DFT results

When Ge-O bond breaking by HF2⁻(aq) in GeO2 modeled as a Ge(OH)3-OGe(OH)3 cluster (6 extra explicit H2O, [etchant] = 1 M, associative pathway) is calculated with ωB97M-V/C-PCM//B3LYP-D4 (remark: this method missed its lab check), the Gibbs free energy of association of the separated reactants into the reactant complex at 25 °C is 17.8 kJ mol⁻¹, the Gibbs free energy of the first transition state (Ge-F bond formation) relative to the separated reactants at 25 °C is 14.3 kJ mol⁻¹, the G(first intermediate, adduct) − G(separated reactants) at 25 °C is -2.0 kJ mol⁻¹, the Gibbs free energy change from the isolated reactants to the second transition state (hydrogen transfer) at 25 °C is 9.2 kJ mol⁻¹, the ΔG of the second intermediate vs. separated reactants (adduct, 25 °C) is 5.1 kJ mol⁻¹ and the Gibbs free energy change from the separated reactants to the product complex at 25 °C is -27.7 kJ mol⁻¹. We ran rev-vdW-DF2 on adsorbed HCO on Ru(10-15) bearing 1.2 preadsorbed 2,4-dimethylpentadienyl (dmpd) groups per nm² (1.69 nm² cell, dmpd: 2,4-dimethylpentadienyl) and found that its smallest bond length between C of the adsorbate and Ru of the surface is 2.08 Å, its smallest bond length between H of the adsorbate and Ru of the surface is 1.87 Å, its smallest bond length between O of the adsorbate and Ru of the surface is 2.15 Å, its C-H bond length of the adsorbed species is 1.21 Å and its C-O bond length of the adsorbed species is 1.37 Å. When the band of the bend of SiH bonded to two C and Si (the lower in wavenumber of 2 such; one mode per cell) beside the reacting site before the step C2H2(g) → C2H2* (at the two atoms of one dimer (bare Si and bare Si)) on otherwise H-covered 3C-SiC(001)-2×1 (A_cell = 1.5 nm²) is calculated with r²SCAN+rVV10 (remark: not checked against measurements; less sure, as it couples to atoms that were held), the surface-normal component of the infrared intensity per cell is 0.4 km/mol. When a gold interstitial defect (Au_i) in zinc-blende SZn (chemical potentials referenced to the elemental phases) is calculated with HSE06 (remark: a lower state may be missing; not checked against measurements), the formation energy ΔEf with the Fermi level at the center of the bandgap is 2.77 eV, the most stable charge state with the Fermi level at midgap is 1 e, the E_f(q = +1, EF = E_VBM) is 1.08 eV, the E_f(q = 0, EF = E_VBM) is 4.11 eV and the E_f(q = -1, EF = E_VBM) is 7.18 eV. When the reaction SiH3Cl* → SiH3* + Cl* on Si-terminated CoSi2(111) precovered with 0.7 iPr-dad per nm² (1.49 nm² cell, iPr-dad: 1,4-diisopropyl-1,4-diazabutadiene) is calculated with rev-vdW-DF2 (remark: not checked against measurements), the ΔEr (each adsorbed species calculated separately) is -0.84 eV. When the V_Ti–B complex in Si3Ti5 (#193) (ground-state Ti site, CN of B = 1 Si + 8 Ti, one Si relocated to an Ti lattice site (antisite)) is calculated with r2SCAN, the B vibrational energy ħω (lowest of three modes, frozen host lattice) is 43 meV, the B LVM energy (middle of 3 modes, fixed host) is 48 meV and the highest vibrational mode energy ħω of B (host atoms fixed) is 55 meV. We ran r²SCAN with semicore states on an O atom (bonded to 3 In and 1 Ga at 1.84 to 2.48 Å) in amorphous oxide with a metal composition of In:Ga:Zn = 3:1:1 (defect-free quenched configuration #5) (remark: such values missed their lab check; a learned potential made the glass) and found that its C_Q(¹⁷O) is 3.30 MHz. When an O atom (bonded to 1 In, 1 Ga and 2 Zn; 2.73 Å from the defect) at an O vacancy with one H 3.9 Å away (charge -1; as H on metal; the missing O was bonded to 1 In, 2 Ga and 1 Zn; the metals nearest to the vacant site are Ga at 1.8 Å, In at 2.0 Å, In at 2.2 Å, Zn at 2.5 Å and In at 3.2 Å) in amorphous oxide with a metal composition of In:Ga:Zn = 1:2:1 is calculated with LAK on r²SCAN geometries (remark: such values missed their lab check; a learned potential made the glass; the structure isn't a minimum in HSE06; metals trap two of the electrons, and in HSE06 such forms are almost never as stable as charge +1), the C_Q(¹⁷O) is -2.17 MHz. When an In atom (bonded to 6 O; 3.99 Å from the defect) at an O vacancy holding one H (charge +1; as H on metal; the missing O was bonded to 3 In; nearest metals In at 2.1 Å, In at 2.2 Å, In at 2.5 Å, Zn at 3.1 Å and Zn at 3.1 Å) in amorphous InZnO_x (In/Zn = 2/1) is calculated with r2SCAN (remark: not checked against measurements; a learned potential made the glass; without the cell's charged background, about 0.2 eV higher per unit of positive charge; with the core hole its sign may differ), the initial-state ΔBE(In 1s) vs. the In mean in the defect-free film is 0.57 eV and the defect-induced initial-state shift in the In 1s binding energy of the same atom is 0.40 eV. When the band of the Si-O stretch of OH bonded to Al and Si (one mode per cell) at the reacting site before the step Al-O-H* + Hf(NMe2)4 → Al-O-Hf(NMe2)3* + HNMe2 (earlier: AlMe3 monomer binds at O-H and loses Me as CH4, then H2O replaces the grafted group's Me with OH, releasing CH4 (twice)) on (101)-oriented alpha-cristobalite SiO2 with 4.9 Q3 Si-OH surface sites per nm² (A_cell = 1.6 nm²) is calculated with PBEsol (remark: such values missed their lab check in r2SCAN+rVV10; less sure, as it couples to atoms that were held), the wave number (harmonic) is 807 1/cm. When the reaction Ni(EtCp)2* + H* → Ni(EtCp)* + EtCpH* on Al-terminated NiAl(100) (EtCpH: 1-ethylcyclopentadiene) is calculated with harmonic transition-state theory on r²SCAN+rVV10//rev-vdW-DF2 (remark: the same calculation in rev-vdW-DF2 missed its lab check on barriers; the path may rise further; only an estimate, as no saddle converged), the log₁₀(k1/s⁻¹), forward step, per site with θ = 1 for each adsorbed reactant, T = 200 °C is 3.7, the log₁₀(k1/s⁻¹), forward step, per site with θ = 1 for each adsorbed reactant, T = 300 °C is 5.5, the log₁₀(k1/s⁻¹), forward step, per site with θ = 1 for each adsorbed reactant, T = 400 °C is 6.8 and the log10 of the reverse reaction rate per site in s⁻¹ at unit coverages and 300 °C is -22.8. We ran r²SCAN+rVV10 on rescaled r²SCAN geometries on He trapped at a vacancy of C in WC (P-6m2) (remark: not checked against measurements) and found that its log10 of the vacancy concentration per host atom required to trap 50% of the He at 100 °C is -20.6, its log10 of the vacancy concentration per host atom required to trap 50% of the He at 400 °C is -12.0 and its log10 of the vacancy concentration per host atom required to trap 50% of the He at 800 °C is -8.1. When Re_6 cluster on the clean ZrN(100) surface (not reacted with the substrate) is calculated with RPBE (remark: the same calculation in r2SCAN+rVV10 missed its lab check; the program warned about an electronic state; the flat form isn't level), the flat-lying to heaped or upright conversion energy is -0.83 eV. When an unsupported 1.22-nm-thick nanosheet with (100) faces, made of AlPt (#198) (10-atomic-layer slab, both sides Al/Pt-terminated and cleaved 0.92 Å above the next Al/Pt plane, top side covered by an ordered O overlayer (4.2 atoms nm⁻²), at 300 K, current parallel to the more conductive in-plane <100> axis) is calculated with PBEsol + non-self-consistent spin-orbit coupling on rescaled r²SCAN geometries (remark: not checked against measurements), the width-normalized ballistic conductance at ΔEF = -0.2 eV is 4.39 G₀/nm, the width-normalized ballistic conductance at ΔEF = -0.1 eV is 4.28 G₀/nm, the width-normalized ballistic conductance at ΔEF = +0.1 eV is 3.20 G₀/nm and the width-normalized ballistic conductance at ΔEF = +0.2 eV is 3.69 G₀/nm. We ran rev-vdW-DF2 on solid Na4(C8H6F6NO)4 (C8H6F6NO has SMILES C=CCN=C(C=C([O-])C(F)(F)F)C(F)(F)F) (molecular solid with P21/c symmetry, 4-formula-unit primitive cell, idealized ordered version of a disordered crystal) and found that its d_avg(Na–F) is 2.582 Å, its d_avg(Na–N) is 2.425 Å, its d_avg(Na–O) is 2.372 Å, its average bridged Na–Na distance is 3.419 Å, its nearest F–H distance between neighboring molecules is 2.35 Å and its nearest C–H distance between neighboring molecules is 2.67 Å. We ran HSE06 on a Ge dangling bond (backed by two Si and one Ge) with N in place of the Ge near the interface of SiO2 on relaxed Si0.5Ge0.5(001) (in the Si0.5Ge0.5, 0.5 Å away from interface 2) (remark: one site in one model; one charge is only metastable; this method missed its lab check) and found that its defect transition level (0/-1) above EV of Si0.5Ge0.5 is 0.94 eV and its defect transition level (-1/-2) above EV of Si0.5Ge0.5 is 0.96 eV. When ordered As-for-Mo substitution (1 per 16 Mo sites) in Mo (#229) (Mo15As cell in Pm-3m, no net charge, uniaxial-stress tension in [100], other stress components zero) is calculated with r2SCAN, the true stress at 13.4% tensile strain is 24.9 GPa, the true stress at 15% tensile strain is 24.4 GPa and the true stress at 17.5% tensile strain is 20.7 GPa. When a silver–magnesium defect pair (Ag_Zn–Mg_Zn) in OZn (q = +1, S = 1, approximate C1 symmetry) is calculated with HSE06, the N↑ − N↓ summed over all Ag atoms is 0.60 electrons, the N↑ − N↓ summed over all Mg atoms is 0.00 electrons, the N↑ − N↓ summed over all O atoms is 1.36 electrons and the N↑ − N↓ summed over all Zn atoms is 0.04 electrons. When Ta(NMe2)5 adsorbed on bare GaN(10-10) (coverage 0.55 per nm², reacted: split into TaC8H24N4 (on Ga and N) and C2H6N (on Ga), 1 Ta-N bond opened) is calculated with rev-vdW-DF2//r²SCAN+rVV10 (remark: not checked against measurements; other products may be lower), the reactive chemisorption energy, gas-phase reference (negative = exothermic) is -2.06 eV. We ran r2SCAN on an O atom (bonded to 1 Ga and 3 Zn; 2.47 Å from the defect) at an O vacancy holding two H (charge +2; as one H on metal and a hydroxyl; the missing O was bonded to 2 In and 2 Zn; nearest metals In at 1.9 Å, Zn at 2.1 Å, Zn at 2.2 Å, Ga at 3.1 Å and In at 3.2 Å) in amorphous oxide with a metal composition of In:Ga:Zn = 1:1:4 (remark: such values missed their lab check; a learned potential made the glass) and found that its C_Q(¹⁷O) is 2.97 MHz and its EFG asymmetry parameter η is 0.85. We ran r²SCAN+rVV10 on initially bare rutile GeO2(110), after adsorbing 1.9 HCl per nm² (1.07 nm² cell) (remark: sensitive to the slab's thickness) and found that its mean Bader charge before modification of surface Ge bonded to 1 Cl of the added atoms is 2.52 e, its mean QTAIM (Bader) atomic charge of surface Ge in the modified surface, 1 added Cl attached is 2.47 e, its dbb(Ge–O), mean over intact back bonds, before modification, surface Ge bonded to 1 added Cl is 1.852 Å and its mean bond distance from surface Ge carrying 1 added Cl to its back-bonded O neighbors, intact bonds, after modification is 1.915 Å. We ran PBEsol on SrTiO3 (perovskite, 8 f.u. cell, 2 Ba in place of Sr, 2 Hf in place of Ti) (disorder modeled by one SQS, zero external stress, Cc space group, a ≤ b ≤ c in pseudocubic notation) (remark: not checked against measurements; omits the quantum motion that keeps real SrTiO3 non-polar; includes local shifts around the defects) and found that its mean Ti polar displacement along the a axis is 0.064 Å, its polar displacement parallel to b averaged over titanium sites is 0.064 Å and its mean Ti polar displacement ⟨uc⟩ is 0.137 Å. When Sn on Hf's site next to Ta on Hf's site in monoclinic HfO2 (P21/c) (charge 0, spin 1/2, about C1 symmetry, nucleus: Ta with 7 O at 1.92 to 2.21 Å, part of the defect, 3.45 Å from the atom with the most spin) is calculated with HSE06 (remark: transition-metal guests' couplings missed their lab check; this charge is never the stable one; the orbital term is left out, and may be large; the isotropic part lacks core polarization; in a test radical the isotropic part was over 25% off the all-electron value), the ¹⁸¹Ta anisotropic hyperfine parameter b (A∥ = a + 2b) is 8.44 MHz. We ran PBEsol ΔSCF on r²SCAN geometries on a silicon–tellurium defect pair (Si_Al–Te_As) in AlAs (charge 0, atom: Si with 3 As at 2.41 Å and 3 Al at 2.93 to 2.94 Å, part of the defect) (remark: such values missed their lab check; one k-point can split like atoms by about 0.3 eV; the frozen core may make Si's shifts 10 to 20% too large) and found that its Si 2p binding energy minus that of silicon substituting for aluminum in charge state +1 is -1.41 eV.